Computed values

- VMnF₄ (P2₁/c): r2SCAN+U field gradient Vzz (Mn) 3.04 ×10²¹ V/m², field gradient's asymmetry (Mn) 0.09, quadrupole coupling size (Mn) 24.2 MHz, highest NQR line (Mn) 7.25 MHz, field gradient Vzz (V) 1.18 ×10²¹ V/m², field gradient's asymmetry (V) 0.46
- NiMgY₂O₆ (R-3): r2SCAN+U gap slope with pressure 13.9 meV/GPa, calculated gap slope with log volume -2.26 eV, calculated least direct gap slope with log volume -2.79 eV, hydrostatic bulk modulus 162 GPa